[r2SCAN meta-GGA] HgGa4Bi4Te (space group R3m, #160) (remark: without LO-TO splitting): highest zone-center phonon = 196 cm⁻¹